Computed values

According to DFT-r2SCAN, molybdenum (Mo) [Im$\bar{3}$m, no. 229] (one-dimensional strain normal to (111), laterally clamped) (remark: not checked against measurements; approximate; only a few wavevectors were tested) has a critical true stress σ$_c$ (phonon instability occurs first) of 34.9 GPa and a tensile engineering strain at first instability of 14.8 %.
At the DFT-r2SCAN level, iridium (Ir) [Fm$\bar{3}$m, no. 225] (pure shear stress on the (001) plane in the [110] direction) (remark: not checked against measurements; approximate; only a few wavevectors were tested) shows a critical true stress σ$_c$ (phonon instability occurs first) of 25.1 GPa and a shear strain (engineering) at the first loss of stability of 10.2 %.
According to DFT-r2SCAN, wolfram (W) [Im$\bar{3}$m, no. 229] (one-dimensional strain normal to (110), laterally clamped) (remark: not checked against measurements; approximate; only a few wavevectors were tested) has a critical true stress σ$_c$ (phonon instability occurs first) of 54.1 GPa and a tensile engineering strain at first instability of 21.5 %.
At the DFT-r2SCAN level, aluminium (Al) [Fm$\bar{3}$m, no. 225] (one-dimensional strain normal to (100), laterally clamped) (remark: not checked against measurements; approximate; only a few wavevectors were tested) shows a critical true stress σ$_c$ (phonon instability occurs first) of 14.0 GPa and a tensile engineering strain at first instability of 21.0 %.